Computed values

AlCu [No. 12], N at a vacancy of Cu near Cu on Al's site, replacing one 4i Al atom whose nearest neighbor is Cu at 2.50 Å, cell with β = 125° by r2SCAN meta-GGA (remark: not checked against measurements) → formation energy relative to that of interstitial N next to a vacancy of Al, vacancy on the 4i Al site whose nearest neighbor is Cu at 2.50 Å -1.04 eV